Computed values

## LuBr₂ + Br channel of gas-phase LuBr₃ dissociation
r²SCAN-D4//ωB97X-D3(BJ) results
remark: not checked against measurements
dissociation energy at 0 K: 4.62 eV

## pristine (100) surface of TiN, reaction AlHMe2 → C2H6Al* + H* (by C-H scission, on the surface's metal atoms; AlHMe2 = hydridodimethylaluminium), 1.16 nm² cell
optB88-vdW//r²SCAN+rVV10 results
remark: r2SCAN+rVV10 missed its lab check on barriers
activation barrier relative to the adsorbed state: 1.84 eV
saddle-point energy relative to the isolated reactants: -0.47 eV